rutile TiO2 ((101) film strained 50% of the way to the lattice of MoO2, space group P1, the ideal rutile cell's axes, single domain at 0 K and fixed strain) was studied in r2SCAN+rVV10 with PBEsol's Born charges and ε∞ (remark: this method missed its lab check; its symmetry isn't settled; undoped rutile TiO2 comes out much too soft), where its relative permittivity normal to the film between −1 and +1 MV/cm equals 348, its induced polarization along the film normal at E = 1 MV/cm (stiffer bias polarity) equals 30.50 μC/cm2 and its energy stored per unit volume at a through-thickness field of 1 MV/cm of the stiffer polarity equals 17.48 J/cm³.
Within GGA-PBEsol, the 8-formula-unit BaTiO3 perovskite supercell with 3 Sn substituted for Ti (one quasi-random cell, stress-free, space group Cm, pseudocubic axes a ≤ b ≤ c, single domain at 0 K and fixed strain) (remark: the same calculation in r2SCAN+rVV10 missed its lab check; the cell is polar, so this may be a frozen ferroelectric's response) is found to have an a-axis large-signal dielectric constant κ for a ±1 MV/cm field swing of 33.5, a change in a-axis polarization from 0 to 1 MV/cm for the field polarity with the smaller response of 2.76 μC/cm2, a Wst (1 MV/cm, E ∥ a, stiffer sense) of 1.36 J/cm³, a field-induced polarization along a at 1 MV/cm (softer sense) of 3.01 μC/cm2 and an energy storage density (ESD) at 1 MV/cm in the softer of the ±a directions of 1.53 J/cm³.